According to HSE06 on r²SCAN geometries, an In atom (with a share of the trapped electrons; neighbours O at 2.05, 2.14 and 2.18 Å; nearest metal In at 2.93 Å; 2.65 Å from the defect) at an O vacancy holding one H (charge -1; as H on metal; the missing O was bonded to 3 In and 1 Ga; nearest metals Ga at 2.0 Å, In at 2.2 Å, In at 2.3 Å, In at 2.7 Å and In at 3.0 Å) in underdense amorphous InGaZnO4 of density 5.53 g/cm³ (remark: such values missed their lab check, which had only other elements; a learned potential made the glass; metals trap two of the electrons, and in HSE06 such forms are almost never as stable as charge +1) has a nuclear quadrupole interaction constant C_Q(¹¹⁵In) of 195 MHz and an EFG asymmetry parameter η of 0.65. At the LAK on r²SCAN geometries level, an In atom (bonded to 5 O; 2.64 Å from the defect) at interstitial H (charge +1; as a hydroxyl; nearest metals In at 2.6 Å, In at 2.7 Å, In at 2.8 Å, Ga at 3.0 Å and In at 3.2 Å) in amorphous In-Ga-Zn oxide (In:Ga:Zn = 10:1:1) (remark: such values missed their lab check, which had only other elements; a learned potential made the glass) shows a nuclear quadrupole interaction constant C_Q(¹¹⁵In) of 228 MHz. At the DFT-r2SCAN level, an In atom (bonded to 6 O at 2.11 to 2.32 Å) in am-In2O3 (quenched structure 2, no defects) (remark: such values missed their lab check, which had only other elements; a learned potential made the glass) shows a nuclear quadrupole interaction constant C_Q(¹¹⁵In) of 246 MHz and an EFG asymmetry parameter η of 0.31. At the DFT-r2SCAN level, an In atom (with a share of the trapped electrons; neighbours O at 2.10, 2.13 and 2.27 Å; nearest metal In at 2.98 Å; 2.0 Å from the defect) at an O vacancy holding one H (charge -1; as H on metal; the missing O was bonded to 4 In; nearest metals In at 1.9 Å, In at 2.0 Å, In at 2.3 Å, In at 2.3 Å and Ga at 3.5 Å) in a-InGaZnO (In:Ga:Zn = 3:1:2) (remark: such values missed their lab check, which had only other elements; a learned potential made the glass; metals trap two of the electrons, and in HSE06 such forms are almost never as stable as charge +1; the sign means little, as η is near 1) shows a nuclear quadrupole interaction constant C_Q(¹¹⁵In) of -260 MHz and an EFG asymmetry parameter η of 0.98. According to LAK on r²SCAN geometries, an In atom (bonded to 5 O; to 6 O without the defect; 2.46 Å from the defect) at an O vacancy holding one H (charge -1; as H on metal; the missing O was bonded to 3 In and 1 Zn; nearest metals In at 1.7 Å, In at 2.3 Å, In at 2.5 Å, In at 2.5 Å and Zn at 3.5 Å) in a-In-Zn-O (cation ratio In:Zn = 1:1) (remark: such values missed their lab check, which had only other elements; a learned potential made the glass; it may ionize in a larger cell; metals trap two of the electrons, and in HSE06 such forms are almost never as stable as charge +1) has a nuclear quadrupole interaction constant C_Q(¹¹⁵In) of -161 MHz. At the LAK on r²SCAN geometries level, an In atom (bonded to 6 O; 3.26 Å from the defect) at interstitial H (charge -1; as a hydroxyl; nearest metals Ga at 2.5 Å, In at 2.5 Å, Ga at 2.6 Å, Ga at 3.0 Å and Ga at 3.0 Å) in a-InGaZnO (In:Ga:Zn = 2:3:1) (remark: such values missed their lab check, which had only other elements; a learned potential made the glass; it may ionize in a larger cell; metals trap two of the electrons, and in HSE06 such forms are almost never as stable as charge +1) shows a nuclear quadrupole interaction constant C_Q(¹¹⁵In) of 163 MHz. According to r²SCAN with semicore states, an In atom (bonded to 5 O at 2.04 to 2.31 Å) in amorphous In-Ga-Zn oxide (In:Ga:Zn = 4:2:3) (defect-free, quenched sample 4) (remark: such values missed their lab check, which had only other elements; a learned potential made the glass) has a nuclear quadrupole interaction constant C_Q(¹¹⁵In) of -251 MHz. According to HSE06 on r²SCAN geometries, an In atom (bonded to 4 O; 3.84 Å from the defect) at an O vacancy (charge 0; the missing O was bonded to 3 In; nearest metals In at 1.7 Å, In at 1.9 Å, In at 2.3 Å, In at 3.1 Å and Ga at 3.3 Å) in a-InGaZnO (In:Ga:Zn = 2:1:1) (remark: such values missed their lab check, which had only other elements; a learned potential made the glass) has a nuclear quadrupole interaction constant C_Q(¹¹⁵In) of 168 MHz. According to HSE06 on r²SCAN geometries, an In atom (bonded to 6 O at 2.06 to 2.37 Å) in a-In-Ga-O (cation ratio In:Ga = 2:1) (quenched structure 1, no defects) (remark: such values missed their lab check, which had only other elements; a learned potential made the glass) has a nuclear quadrupole interaction constant C_Q(¹¹⁵In) of -256 MHz. At the HSE06 on r²SCAN geometries level, an In atom (bonded to 6 O; 2.69 Å from the defect) (the lower in coupling of 2 such) at interstitial H (charge +1; as a hydroxyl; nearest metals Zn at 2.2 Å, Ga at 2.5 Å, In at 2.7 Å, In at 2.7 Å and In at 2.7 Å) in a-InGaZnO (In:Ga:Zn = 5:1:3) (remark: such values missed their lab check, which had only other elements; a learned potential made the glass; the structure isn't a minimum in HSE06; the sign means little, as η is near 1) shows a nuclear quadrupole interaction constant C_Q(¹¹⁵In) of 101 MHz. According to DFT-r2SCAN, an In atom (with a share of the trapped electrons; neighbours O at 2.14, 2.15 and 2.26 Å; nearest metal Zn at 2.53 Å; 2.33 Å from the defect) at an O vacancy holding one H (charge -1; as H on metal; the missing O was bonded to 1 In, 1 Ga and 2 Zn; nearest metals Zn at 2.1 Å, In at 2.3 Å, Zn at 2.3 Å, Ga at 2.5 Å and Ga at 3.4 Å) in a-InGaZnO (In:Ga:Zn = 1:1:2) (remark: such values missed their lab check, which had only other elements; a learned potential made the glass; metals trap two of the electrons, and in HSE06 such forms are almost never as stable as charge +1; includes a lasting rearrangement of the glass) has a nuclear quadrupole interaction constant C_Q(¹¹⁵In) of -320 MHz and an EFG asymmetry parameter η of 0.43. According to HSE06 on r²SCAN geometries, an In atom (with a share of the trapped electrons; neighbours O at 2.12, 2.16, 2.18 and 2.46 Å; nearest metal Ga at 2.67 Å; 1.44 Å from the defect) at an O vacancy (charge 0; the missing O was bonded to 1 In, 2 Ga and 1 Zn; nearest metals In at 1.4 Å, Ga at 1.8 Å, Zn at 2.5 Å, Ga at 2.5 Å and Ga at 3.5 Å) in a-InGaZnO (In:Ga:Zn = 1:2:1) (remark: such values missed their lab check, which had only other elements; a learned potential made the glass) has a nuclear quadrupole interaction constant C_Q(¹¹⁵In) of 319 MHz and an EFG asymmetry parameter η of 0.72. According to r²SCAN with semicore states, an In atom (bonded to 6 O at 2.11 to 2.40 Å) in a-InGaZnO (In:Ga:Zn = 1:1:4) (quenched structure 3, no defects) (remark: such values missed their lab check, which had only other elements; a learned potential made the glass) has a nuclear quadrupole interaction constant C_Q(¹¹⁵In) of 257 MHz. At the HSE06 on r²SCAN geometries level, an In atom (bonded to 6 O; 3.43 Å from the defect) at interstitial H (charge +1; as a hydroxyl; nearest metals In at 2.6 Å, Ga at 2.6 Å, In at 2.7 Å, Ga at 2.7 Å and Ga at 3.0 Å) in a-InGaZnO (In:Ga:Zn = 2:2:1) (remark: such values missed their lab check, which had only other elements; a learned potential made the glass) shows a nuclear quadrupole interaction constant C_Q(¹¹⁵In) of -147 MHz. At the LAK on r²SCAN geometries level, an In atom (with a share of the trapped electrons; neighbours O at 2.05, 2.18, 2.19 and 2.30 Å; nearest metal In at 2.83 Å; 2.03 Å from the defect) at an O vacancy (charge 0; the missing O was bonded to 3 In; nearest metals In at 1.6 Å, In at 2.0 Å, In at 2.3 Å, In at 3.6 Å and In at 3.6 Å) in a-In-Zn-O (cation ratio In:Zn = 2:1) (remark: such values missed their lab check, which had only other elements; a learned potential made the glass; it may ionize in a larger cell) shows a nuclear quadrupole interaction constant C_Q(¹¹⁵In) of -172 MHz and an EFG asymmetry parameter η of 0.73. At the DFT-r2SCAN level, an In atom (bonded to 5 O; to 6 O without the defect; 2.22 Å from the defect) at an O vacancy (charge +2; the missing O was bonded to 3 In and 1 Ga; nearest metals In at 2.2 Å, In at 2.4 Å, Ga at 2.6 Å, In at 2.8 Å and In at 3.8 Å) in amorphous In-Ga-Zn oxide (In:Ga:Zn = 4:1:1) (remark: such values missed their lab check, which had only other elements; a learned potential made the glass; the sign means little, as η is near 1) shows a nuclear quadrupole interaction constant C_Q(¹¹⁵In) of 132 MHz and an EFG asymmetry parameter η of 0.96.